Simulation summary

When Pt3Ni4Fe (space group #71) is calculated with r2SCAN meta-GGA, the magnitude of the Fe spin magnetic moment with spin-orbit coupling is 3.38 μ_B, the magnitude of the Ni spin magnetic moment with spin-orbit coupling is 0.86 μ_B, the magnitude of the Pt spin magnetic moment with spin-orbit coupling is 0.39 μ_B and the total spin magnetic moment with spin-orbit coupling is 7.55 μB per formula unit.
We ran r2SCAN meta-GGA on Sn3V4Nb2C3 (space group #15) and found that its magnitude of the V spin magnetic moment with spin-orbit coupling is 0.74 μ_B.
We ran r2SCAN meta-GGA on antiperovskite SnCo3C and found that its magnitude of the Co spin magnetic moment with spin-orbit coupling is 0.97 μ_B and its total spin magnetic moment with spin-orbit coupling is 2.91 μB per formula unit.
When SnMn2AgCl8 (space group #10) is calculated with r2SCAN+U, the magnitude of the Mn spin magnetic moment with spin-orbit coupling is 4.44 μ_B, the magnitude of the Sn spin magnetic moment with spin-orbit coupling is 0.21 μ_B and the total spin magnetic moment with spin-orbit coupling is 9.02 μB per formula unit.